1. alpha-TiNI [#59]: r2SCAN+rVV10 density ρ 5.02 g/cm3, cohesive energy E_c 5.11 eV atom⁻¹
2. orthorhombic Bi₂SiO₅ [#39]: DFT (r2SCAN) density ρ 7.88 g/cm3, cohesive energy E_c 4.90 eV atom⁻¹
3. rhombohedral Ti₂CuBe₁₆ [#160]: DFT (r2SCAN) density ρ 2.96 g/cm3, formation energy ΔE_cp relative to the most competing phases -7 meV/atom, cohesive energy E_c 4.11 eV atom⁻¹, total DOS at the Fermi energy 0.19 per eV per atom
4. tetragonal Sr₂CeTa₂N₆ [#139]: DFT (r2SCAN) density ρ 7.71 g/cm3, formation energy ΔE_cp relative to the most competing phases -96 meV/atom, cohesive energy E_c 6.28 eV atom⁻¹
5. orthorhombic Th₂IrSi₃ [#44]: DFT (r2SCAN) density ρ 9.92 g/cm3, formation energy ΔE_cp relative to the most competing phases 41 meV/atom, cohesive energy E_c 6.48 eV atom⁻¹, total DOS at the Fermi energy 0.48 per eV per atom
6. hexagonal VAlB₄ [#191]: DFT (r2SCAN) density ρ 4.11 g/cm3, formation energy ΔE_cp relative to the most competing phases 39 meV/atom, cohesive energy E_c 5.88 eV atom⁻¹, total DOS at the Fermi energy 0.16 per eV per atom
7. NaBiSn2Te4 [C2/m]: DFT (r2SCAN) density ρ 6.17 g/cm3, formation energy ΔE_cp relative to the most competing phases 7 meV/atom, cohesive energy E_c 2.82 eV atom⁻¹
8. monoclinic CuScS₂ [#11]: DFT (r2SCAN) density ρ 3.80 g/cm3, formation energy ΔE_cp relative to the most competing phases 50 meV/atom, cohesive energy E_c 4.90 eV atom⁻¹